First-principles data

1. LaPdSi in I41md, no. 109: DFT (r2SCAN) superconducting critical temperature T_c at μ* = 0.10 5.8 K, superconducting critical temperature T_c at μ* = 0.16 3.0 K
2. Sc3P2Te in P63/mmc: PBEsol + SOC superconducting critical temperature T_c at μ* = 0.10 0.00 K, superconducting critical temperature T_c at μ* = 0.16 0.00 K
3. Li in Fm-3m, no. 225: DFT (r2SCAN) superconducting critical temperature T_c at μ* = 0.10 0.47 K, superconducting critical temperature T_c at μ* = 0.16 0.00 K
4. SrRh2Sn2 in P4/nmm: DFT (r2SCAN) superconducting critical temperature T_c at μ* = 0.10 0.39 K, superconducting critical temperature T_c at μ* = 0.16 0.00 K
5. MoN in P63/mmc: DFT (r2SCAN) superconducting critical temperature T_c at μ* = 0.10 12 K, superconducting critical temperature T_c at μ* = 0.16 6.6 K
6. Sc2AsSe in P63/mmc, no. 194: DFT (r2SCAN) superconducting critical temperature T_c at μ* = 0.10 0.00 K, superconducting critical temperature T_c at μ* = 0.16 0.00 K
7. Hf4CN3 in Pm-3m, no. 221: PBEsol + SOC superconducting critical temperature T_c at μ* = 0.10 4.9 K, superconducting critical temperature T_c at μ* = 0.16 1.8 K
8. Nb3Te4 in P63/m, no. 176: DFT (r2SCAN) superconducting critical temperature T_c at μ* = 0.10 5.2 K, superconducting critical temperature T_c at μ* = 0.16 2.9 K
9. Sn4P3 in R-3m, no. 166: DFT (r2SCAN) superconducting critical temperature T_c at μ* = 0.10 1.1 K, superconducting critical temperature T_c at μ* = 0.16 0.22 K
10. MgRh4Ga3 in R-3m, no. 166: DFT (r2SCAN) superconducting critical temperature T_c at μ* = 0.10 0.00 K, superconducting critical temperature T_c at μ* = 0.16 0.00 K
11. VNi2Zn in P4/mmm: DFT (r2SCAN) superconducting critical temperature T_c at μ* = 0.10 0.00 K, superconducting critical temperature T_c at μ* = 0.16 0.00 K
12. SrPtSi3 in I4mm: PBEsol + SOC superconducting critical temperature T_c at μ* = 0.10 1.2 K, superconducting critical temperature T_c at μ* = 0.16 0.21 K
13. La3Ta2N6 in I4/mmm, no. 139: PBEsol + SOC superconducting critical temperature T_c at μ* = 0.10 8.9 K, superconducting critical temperature T_c at μ* = 0.16 5.1 K
14. Ag2Au3 in I4/mmm, no. 139: PBEsol + SOC superconducting critical temperature T_c at μ* = 0.10 0.00 K, superconducting critical temperature T_c at μ* = 0.16 0.00 K
15. Sc4RhPd3 in P4/mmm, no. 123: DFT (r2SCAN) superconducting critical temperature T_c at μ* = 0.10 0.21 K, superconducting critical temperature T_c at μ* = 0.16 0.00 K
16. rock-salt TiN in Fm-3m: DFT (r2SCAN) superconducting critical temperature T_c at μ* = 0.10 15 K, superconducting critical temperature T_c at μ* = 0.16 8.5 K